When the gas-phase dissociation Mn(OH)(Me-amd) → Mn(Me-amd) + OH (Me-amd: N,N'-dimethylacetamidinato) is calculated with ωB97M-V//ωB97X-D3(BJ) (remark: not checked against measurements), the bond dissociation energy D_0 is 4.50 eV. When the gas-phase dissociation La(vinyl)3 → La(vinyl)2 + C2H3 is calculated with B2GP-PLYP-D3(BJ)//ωB97X-D3(BJ) (remark: not checked against measurements), the bond dissociation energy D_0 is 3.36 eV. When the gas-phase dissociation Cr(C2H4)(CO)4 → Cr(C2H4)(CO)3 + CO is calculated with r2SCAN-D4//ωB97X-D3(BJ) (remark: not checked against measurements), the bond dissociation energy D_0 is 1.89 eV. We ran CCSD(T)//ωB97X-D3(BJ) on the gas-phase dissociation HfF4(NCMe) → HfF3(NCMe) + F (NCMe: acetonitrile) (remark: not checked against measurements) and found that its bond dissociation energy D_0 is 6.54 eV. We ran PBE0-D3(BJ)//ωB97X-D3(BJ) on the gas-phase dissociation Cu(nacnac)(OH2) → Cu(OH2) + nacnac (nacnac: N,N'-dimethyl-2,4-pentanediiminato) (remark: not checked against measurements) and found that its bond dissociation energy D_0 is 3.52 eV. We ran r2SCAN-D4//ωB97X-D3(BJ) on the gas-phase dissociation Ti(SiMe3)(OMe)3 → Ti(OMe)3 + SiMe3 (remark: not checked against measurements) and found that its bond dissociation energy D_0 is 2.01 eV. We ran B2GP-PLYP-D3(BJ)//ωB97X-D3(BJ) on the gas-phase dissociation AsMe2(NEtMe) → AsMe2 + NEtMe (remark: not checked against measurements) and found that its bond dissociation energy D_0 is 2.40 eV. We ran r2SCAN-D4//ωB97X-D3(BJ) on the gas-phase dissociation LaCl3(PMe3) → LaCl3 + PMe3 (remark: not checked against measurements) and found that its bond dissociation energy D_0 is 1.26 eV.